DFT results

Compound; System; Method; Remark; Result
10-cation-layer free-standing (001) slab of α-PbO2-structured GeO2 (Pbcn); pristine surface, indexed using lattice parameters 4.3, 5.3 and 4.8 Å; PBEsol on r2SCAN+rVV10 geometries; not checked against measurements; γ_surf (mean of both faces) 1.2 J/m²
a free-standing (211) film of 5 cation layers cut from antipolar orthorhombic (Pbca) HfO2; indexed on a 10.0 × 5.2 × 5.0 Å cell, with 4 × (O replaced by NH) on each face per 89 Å² cell; LDA on r2SCAN+rVV10 geometries; not checked against measurements; "γ_surf (mean of both faces, relative to the crystal and free NH3 and H2O at 0 K) 2.2 J/m²; energy above the monoclinic bulk (space group P21/c), with NH3 and H2O referenced to the free molecules at 0 K 650.5 meV per cation; parent bulk phase energy with the monoclinic (P21/c) bulk set to zero 28.9 meV per cation; surface functionalization energy per O replaced by NH (from the bare film, reactant NH3, byproduct H2O, negative if downhill) 0.947 eV"